Calculated properties

the BF₂-OSi(OH)₃ + H₂F₃⁻ reaction in water (B–O cleavage, borosilicate glass cluster model) (3 further explicit waters, etchant at 1 mol/L, associative path) was studied in ωB97M-V/SMD//B3LYP-D4 (remark: this method missed its lab check; the change with temperature is unreliable), where its ΔG‡ at 80 °C (maximum rise in G from the reactants or any prior on- or off-path minimum) equals 90.5 kJ/mol and its log₁₀(k_TST/s⁻¹) per bond (80 °C, [etchant] = 1 M) equals -0.5.
Within ωB97M-V/SMD//B3LYP-D4, Si–Ge bond cleavage in Si(OH)₃-Ge(SiH₃)₃ (a cluster model of SiGe) by F⁻ in aqueous solution (3 further explicit waters, etchant at 1 mol/L, associative path) (remark: this method missed its lab check; the change with temperature is unreliable; ωB97M-V's barriers for Ge and SiGe are far above those from measured etch rates) is found to have an overall free-energy barrier ΔG‡ (80 °C, largest climb from the reactants or any earlier minimum) of 49.5 kJ/mol and a log₁₀(k_TST/s⁻¹) per bond (80 °C, [etchant] = 1 M) of 5.6.
Within ωB97M-V/SMD//B3LYP-D4, the aqueous cleavage of the Si-N bond of Si(CH3)3-NHSiH3 (a cluster model of SiCN) by HO2⁻ (keeping its O-O bond) (3 further explicit waters, etchant at 1 mol/L, direct path with no adduct) (remark: this method missed its lab check; the change with temperature is unreliable; ωB97M-V's Si-N barriers are far below those from measured etch rates) is found to have an overall free-energy barrier ΔG‡ (80 °C, largest climb from the reactants or any earlier minimum) of 92.3 kJ/mol and a log₁₀(k_TST/s⁻¹) per bond (80 °C, [etchant] = 1 M) of -0.8.
Within ωB97M-V/SMD//B3LYP-D4, the aqueous oxidation of the Si-H bond of Si(SiH3)3-H (a cluster model of silicon) by HO2⁻ (1 further explicit water, etchant at 1 mol/L, multistep oxidation) (remark: this method missed its lab check; the change with temperature is unreliable; probably too high, as this functional overestimates saddles with a long O-O bond; with so few waters the barrier may be far off) is found to have an overall free-energy barrier ΔG‡ (80 °C, largest climb from the reactants or any earlier minimum) of 94.2 kJ/mol and a log₁₀(k_TST/s⁻¹) per bond (80 °C, [etchant] = 1 M) of -1.1.
Within ωB97M-V/SMD//B3LYP-D4, acid hydrolysis of the In–As bond in the InAs cluster model In(OH)₂(H₂O)-AsH₂ by aqueous H₃O⁺ (4 further explicit waters, etchant at 1 mol/L, hydrolysis) (remark: this method missed its lab check; the change with temperature is unreliable; the metal has fewer neighbors than in many solids, so may react far more easily than its film; the metal may hold too few waters; ωB97M-V's barriers on metals are below measured ones) is found to have an overall free-energy barrier ΔG‡ (80 °C, largest climb from the reactants or any earlier minimum) of 95.9 kJ/mol, a log₁₀(k_TST/s⁻¹) per bond (80 °C, [etchant] = 1 M) of -1.3, an overall free-energy barrier ΔG‡ (160 °C, largest climb from the reactants or any earlier minimum) of 96.1 kJ/mol and a log₁₀(k_TST/s⁻¹) per bond (160 °C, [etchant] = 1 M) of 1.4.
Hf-O bond cleavage in the Hf(OH)₃-OTi(OH)₃ cluster model of doped or mixed HfO₂ by HCl in aqueous solution (3 further explicit waters, etchant at 1 mol/L, its parts already together, a path on which the metal first binds the new group) was studied in ωB97M-V/SMD//B3LYP-D4 (remark: this method missed its lab check; the change with temperature is unreliable; the metal has fewer neighbors than in many solids, so may react far more easily than its film; the metal may hold too few waters; ωB97M-V's barriers on metals are below measured ones; forms with a further bridge, which can be much lower, were left out), where its overall free-energy barrier ΔG‡ (80 °C, largest climb from the reactants or any earlier minimum) equals 67.2 kJ/mol and its decadic logarithm of the Eyring–Polanyi rate per bond in s⁻¹ at 80 °C with the pre-formed etchant complex at 1 mol dm⁻³ equals 2.9.
splitting of Si(CH₃)(OH)₂–OSiH₃ (a cluster mimicking low-k organosilica) at the Si–O bond by HF₂⁻ under aqueous conditions (6 further explicit waters, etchant at 1 mol/L, associative path) was studied in ωB97M-V/SMD//B3LYP-D4 (remark: this method missed its lab check; the change with temperature is unreliable), where its overall free-energy barrier ΔG‡ (80 °C, largest climb from the reactants or any earlier minimum) equals 76.6 kJ/mol and its log₁₀(k_TST/s⁻¹) per bond (80 °C, [etchant] = 1 M) equals 1.5.
Within ωB97M-V/SMD//B3LYP-D4, the aqueous reaction of water with the SiCN model cluster Si(OH)₃-N(CH₃)SiH₃ that breaks the Si–N bond (3 further explicit waters, in pure water, associative path) (remark: this method missed its lab check; the change with temperature is unreliable; ωB97M-V's Si-N barriers are far below those from measured etch rates) is found to have an overall free-energy barrier ΔG‡ (80 °C, largest climb from the reactants or any earlier minimum) of 89.6 kJ/mol, a lg(k/s⁻¹) per bond from Eyring theory in pure H2O at 80 °C of -0.4, an overall free-energy barrier ΔG‡ (160 °C, largest climb from the reactants or any earlier minimum) of 102.8 kJ/mol and a lg(k/s⁻¹) per bond from Eyring theory in pure H2O at 160 °C of 0.6.
the HfF₃-NHHf(OH)₃ + H₃O⁺ acid hydrolysis reaction (aq, Hf–N cleavage, cluster model of oxidized Hf nitride surface) (3 further explicit waters, etchant at 1 mol/L, hydrolysis) was studied in ωB97M-V/SMD//B3LYP-D4 (remark: this method missed its lab check; the change with temperature is unreliable; the metal has fewer neighbors than in many solids, so may react far more easily than its film; the metal may hold too few waters; ωB97M-V's barriers on metals are below measured ones; forms with a further bridge, which can be much lower, were left out), where its overall free-energy barrier ΔG‡ (80 °C, largest climb from the reactants or any earlier minimum) equals 74.3 kJ/mol, its log₁₀(k_TST/s⁻¹) per bond (80 °C, [etchant] = 1 M) equals 1.9, its overall free-energy barrier ΔG‡ (160 °C, largest climb from the reactants or any earlier minimum) equals 74.4 kJ/mol and its log₁₀(k_TST/s⁻¹) per bond (160 °C, [etchant] = 1 M) equals 4.0.
the reaction in which OH⁻, accompanied by N(CH₃)₄⁺, splits the Si–N bond of the silicon nitride model fragment Si(NH₂)(OH)₂-N(SiH₃)₂ in an aqueous medium (3 further explicit waters, etchant at 1 mol/L, its parts already together, associative path) was studied in ωB97M-V/SMD//B3LYP-D4 (remark: this method missed its lab check; the change with temperature is unreliable; ωB97M-V's Si-N barriers are far below those from measured etch rates), where its overall free-energy barrier ΔG‡ (80 °C, largest climb from the reactants or any earlier minimum) equals 58.1 kJ/mol and its decadic logarithm of the Eyring–Polanyi rate per bond in s⁻¹ at 80 °C with the pre-formed etchant complex at 1 mol dm⁻³ equals 4.3.
aqueous-phase scission of the aluminum–antimony bond in AlCl₂(H₂O)-SbH₂ (a molecular model for AlSb) by the OH⁻ ion (3 further explicit waters, etchant at 1 mol/L, hydrolysis) was studied in ωB97M-V/SMD//B3LYP-D4 (remark: this method missed its lab check; the change with temperature is unreliable; the metal has fewer neighbors than in many solids, so may react far more easily than its film; the metal may hold too few waters; ωB97M-V's barriers on metals are below measured ones), where its overall free-energy barrier ΔG‡ (80 °C, largest climb from the reactants or any earlier minimum) equals 21.5 kJ/mol and its log₁₀(k_TST/s⁻¹) per bond (80 °C, [etchant] = 1 M) equals 9.7.
Within ωB97M-V/SMD//B3LYP-D4, water-induced Si–C bond rupture facilitated by aqueous NH₃ in the organosilicate low-k model compound Si(OH)F₂-CH₃ (3 further explicit waters, etchant at 1 mol/L, associative path) (remark: this method missed its lab check; the change with temperature is unreliable) is found to have an overall free-energy barrier ΔG‡ (80 °C, largest climb from the reactants or any earlier minimum) of 159.2 kJ/mol and a log₁₀(k_TST/s⁻¹) per bond (80 °C, [etchant] = 1 M) of -10.7.
the aqueous reaction of water with the Ga₂O₃ model cluster GaCl₂(H₂O)-OGa(OH)₂(H₂O) that breaks the Ga–O bond (3 further explicit waters, in pure water, hydrolysis) was studied in ωB97M-V/SMD//B3LYP-D4 (remark: this method missed its lab check; the change with temperature is unreliable; the metal has fewer neighbors than in many solids, so may react far more easily than its film; the metal may hold too few waters; ωB97M-V's barriers on metals are below measured ones; forms with a further bridge, which can be much lower, were left out), where its overall free-energy barrier ΔG‡ (80 °C, largest climb from the reactants or any earlier minimum) equals 36.0 kJ/mol, its lg(k/s⁻¹) per bond from Eyring theory in pure H2O at 80 °C equals 7.5, its overall free-energy barrier ΔG‡ (160 °C, largest climb from the reactants or any earlier minimum) equals 52.5 kJ/mol and its lg(k/s⁻¹) per bond from Eyring theory in pure H2O at 160 °C equals 6.6.
Within ωB97M-V/SMD//B3LYP-D4, the wet-chemical step in which aqueous OH⁻ breaks the Si-Br bond on post-halogen-etch silicon (modeled as the cluster Si(SiH₃)₃-Br) (4 further explicit waters, etchant at 1 mol/L, direct path with no adduct) (remark: this method missed its lab check; the change with temperature is unreliable; rough, as its top isn't a saddle) is found to have an overall free-energy barrier ΔG‡ (80 °C, largest climb from the reactants or any earlier minimum) of 40.5 kJ/mol and a log₁₀(k_TST/s⁻¹) per bond (80 °C, [etchant] = 1 M) of 6.9.
Within ωB97M-V/SMD//B3LYP-D4, the oxidative attack of Cl₂ on the Si–Ge bond of the SiH₂(GeH₃)–GeH₃ cluster model of SiGe in water (3 further explicit waters, etchant at 1 mol/L, one-step oxidation) (remark: this method missed its lab check; the change with temperature is unreliable; ωB97M-V's barriers for Ge and SiGe are far above those from measured etch rates) is found to have an overall free-energy barrier ΔG‡ (80 °C, largest climb from the reactants or any earlier minimum) of 116.5 kJ/mol and a log₁₀(k_TST/s⁻¹) per bond (80 °C, [etchant] = 1 M) of -4.4.
the aqueous cleavage of the Si-N bond of Si(OPO(OH)2)(OH)2-NHSiH3 (a cluster model of nitride in phosphoric acid) by HO2⁻ (keeping its O-O bond) (3 further explicit waters, etchant at 1 mol/L, associative path) was studied in ωB97M-V/SMD//B3LYP-D4 (remark: this method missed its lab check; the change with temperature is unreliable; ωB97M-V's Si-N barriers are far below those from measured etch rates), where its overall free-energy barrier ΔG‡ (80 °C, largest climb from the reactants or any earlier minimum) equals 58.3 kJ/mol and its log₁₀(k_TST/s⁻¹) per bond (80 °C, [etchant] = 1 M) equals 4.2.
Si-Si bond cleavage in SiH(OSiH₃)₂-SiH₃ (a cluster model of the native oxide on silicon) by OH⁻ in aqueous solution (3 further explicit waters, etchant at 1 mol/L, associative path) was studied in ωB97M-V/SMD//B3LYP-D4 (remark: this method missed its lab check; the change with temperature is unreliable), where its overall free-energy barrier ΔG‡ (80 °C, largest climb from the reactants or any earlier minimum) equals 46.7 kJ/mol and its log₁₀(k_TST/s⁻¹) per bond (80 °C, [etchant] = 1 M) equals 6.0.
Si-C scission of Si(OH)₃-CF₃ by undissociated HF in water, modelling a low-k film before or after plasma exposure (3 further explicit waters, etchant at 1 mol/L, associative path) was studied in ωB97M-V/SMD//B3LYP-D4 (remark: this method missed its lab check; the change with temperature is unreliable), where its overall free-energy barrier ΔG‡ (80 °C, largest climb from the reactants or any earlier minimum) equals 88.2 kJ/mol and its log₁₀(k_TST/s⁻¹) per bond (80 °C, [etchant] = 1 M) equals -0.2.
the cleavage of the Si–N bond of SiF₂-NH in cyclic SiF₂NH(SiH₂NH)₃, a cluster model for silicon nitride, by aqueous HF₂⁻ (3 further explicit waters, etchant at 1 mol/L, associative path) was studied in ωB97M-V/SMD//B3LYP-D4 (remark: this method missed its lab check; the change with temperature is unreliable; ωB97M-V's Si-N barriers are far below those from measured etch rates), where its overall free-energy barrier ΔG‡ (80 °C, largest climb from the reactants or any earlier minimum) equals 38.4 kJ/mol and its log₁₀(k_TST/s⁻¹) per bond (80 °C, [etchant] = 1 M) equals 7.2.